With ωB97X-D3(BJ), we obtain for an intermediate of the gas-phase ligand exchange Cu(P(CH3)3)Cp + Al(CH3)3 → Cu(P(CH3)3)(CH3) + Al(CH3)2Cp (singlet, with both the old and the new bonds) a Cu–C separation for the bond that undergoes scission in the reaction of 2.23 Å, a Mayer bond order of the Cu–C bond broken in the reaction of 0.75, an Al–C separation for the bond that undergoes scission in the reaction of 2.06 Å, a Mayer bond order of the Al–C bond broken in the reaction of 0.70, a Cu-C bond distance (bond that forms during the reaction) of 2.18 Å and a bond order (Mayer) of the Cu–C bond formed on going from reactants to products of 0.45.